First-principles data

r2SCAN+rVV10 predicts that ordered CuGaTe1.5S0.5 (space group C2) has an elastic modulus c46 of -0.3 GPa.

DFT-r2SCAN gives PmAlH6 (space group R-3m) a volume per atom of 9 Å³ per atom.

DFT-r2SCAN predicts that Ni2RuRh3 (space group Fddd) has an enthalpy of formation of 0.1 eV atom⁻¹.

DFT-r2SCAN predicts that Ag5Al3 (space group Fmm2) has a partial DOS of Ag 4d states at E_F per eV and Ag atom of 0.056 and a partial DOS of Al 3p states at E_F per eV and Al atom of 0.38.

DFT-r2SCAN gives VFeRhIr (space group I-4m2) a logarithmic volume derivative of the magnetic moment of 1.17 and a hydrostatic bulk modulus of 240 GPa.

DFT-r2SCAN gives the 119Sn nuclear gamma resonance (NGR) spectrum of Mg6InSn (space group P4/mmm) a δ(Sn) relative to CaSnO3 or SnO2 of 2.06 mm/s, a Sn quadrupole splitting of -0.10 mm/s, an electric field gradient V_zz at Sn of 1.25 ×10²¹ V/m² and a Sn-site field-gradient asymmetry parameter of 0.00.

DFT-r2SCAN gives Lu2Ta2O7 (space group Fd-3m) a plasma frequency ω_p of 1.17 eV, a root-mean-square Fermi velocity of 2.66 ×10⁵ m/s and a product of resistivity and mean free path of 99.2 ×10⁻¹⁶ Ω m².

DFT-r2SCAN gives Sr2Pt2Zn15 (space group R-3m) a reflectance (λ = 450 nm) of 62 %, a reflectance (λ = 550 nm) of 67 %, a reflectance (λ = 633 nm) of 70 % and a reflectance (λ = 650 nm) of 72 %.

r2SCAN+rVV10 shifted to the HSE06 gap gives CsRbSnCl6 (space group P312) an ordinary refractive index at 589 nm of 1.63 and a refractive index n in the crystallographic c direction at λ = 589 nm of 1.62.

DFT-r2SCAN predicts that Ca9Sn3N2 (space group P-3m1) has a partial DOS of Ca 3d states at E_F per eV and Ca atom of 0.26, a partial DOS of Sn 5s states at E_F per eV and Sn atom of 0.005, a partial DOS of Sn 5p states at E_F per eV and Sn atom of 1.26 and a partial DOS of N 2p states at E_F per eV and N atom of 0.059.

DFT-r2SCAN predicts that Sr3Zn4Ga2 (space group C2/m) has an average atomic basin volume of strontium from Bader analysis of 21.7 Å3, an average atomic basin volume of zinc from Bader analysis of 24.2 Å3 and an average atomic basin volume of gallium from Bader analysis of 27.7 Å3.

DFT-r2SCAN predicts that Pt6GaSn (space group I-42m) has a platinum 5d occupation number per atom of 9.0, a Pt 5d-band center vs. E_F (occupied states) of -3.38 eV, a gallium 4s occupation number per atom of 1.3, a Ga 4s-band center vs. E_F (occupied states) of -6.65 eV, a gallium 4p occupation number per atom of 2.1 and a Ga 4p-band center vs. E_F (occupied states) of -4.79 eV.

DFT-r2SCAN gives CaHf3Zr2N6 (space group C2/m) a L* of 87, a CIELAB a* of -9, a CIE 1976 b* coordinate of 47 and a colour coordinate C* (CIELAB) of 48.

DFT-r2SCAN gives K2Cr2HAsO10 (space group P32) an average electron effective mass of 10.00 m_e.

DFT-r2SCAN gives Ti2Nb5Ru (space group Pbam) an interband contribution to ε_2 at 0.5 eV of 131, an interband contribution to ε_2 at 0.75 eV of 59, an interband contribution to ε_2 at 1 eV of 41, an interband contribution to ε_2 at 1.25 eV of 32, an interband contribution to ε_2 at 1.5 eV of 27 and an interband contribution to ε_2 at 2 eV of 24.

DFT-r2SCAN gives Hf2ZrN4 (space group Cmcm) an elastic modulus c44 of 166 GPa, an elastic modulus c55 of 73.0 GPa and an elastic modulus c66 of 144 GPa.